the reaction Ru(dmbd)(CO)3* → Ru(CO)3* + dmbd* on Ru(0001) precovered with 7.5 H per nm² (1.59 nm² cell, dmbd: 2,3-dimethylbutadiene) was studied in harmonic transition-state theory on RPBE//rev-vdW-DF2 (remark: a ligand is bound by another atom than usual; DFT didn't follow the whole path; may be too fast, as any rise to the separated fragments isn't counted), where its log10 k_fwd (s⁻¹) at 200 °C equals 0.5, its log10 k_fwd (s⁻¹) at 300 °C equals 2.8 and its log10 k_fwd (s⁻¹) at 400 °C equals 4.5.